crystal, system, theory, remark, result
Ga substituting for Ni in amorphous Ni50Ta50, mean over sites, RPBE on r2SCAN geometries, not checked against measurements; a learned potential made the glass; only 2 sites gave a value; sites were chosen for an easy hop of the host's atom, "dopant–vacancy pair binding energy, adjacent Ni vacancy, positive if attractive -0.01 eV; barrier to jump into a neighbouring Ni vacancy 1.31 eV"
Sn substituting for Ni in amorphous Ni55W45, mean over sites, RPBE on r2SCAN geometries, not checked against measurements; a learned potential made the glass; only 1 site gave a value; sites were chosen for an easy hop of the host's atom, "dopant–vacancy pair binding energy, adjacent Ni vacancy, positive if attractive -0.28 eV"
Sb substituting for Ni in amorphous Ni50Ta50, mean over sites, DFT (r2SCAN), not checked against measurements; a learned potential made the glass; only 2 sites gave a value; sites were chosen for an easy hop of the host's atom, "dopant–vacancy pair binding energy, adjacent Ni vacancy, positive if attractive 0.44 eV"
W substituting for Ni in amorphous Ni50Zr50, mean over sites, RPBE on r2SCAN geometries, not checked against measurements; a learned potential made the glass; only 1 site gave a value; sites were chosen for an easy hop of the host's atom, "dopant–vacancy pair binding energy, adjacent Ni vacancy, positive if attractive -0.22 eV; barrier to jump into a neighbouring Ni vacancy 0.62 eV"
Ta on Ni's site in amorphous Ni50Zr50, mean over sites, RPBE on r2SCAN geometries, not checked against measurements; a learned potential made the glass; only 1 site gave a value; sites were chosen for an easy hop of the host's atom, "dopant–vacancy pair binding energy, adjacent Ni vacancy, positive if attractive -0.12 eV; barrier to jump into a neighbouring Ni vacancy 0.36 eV"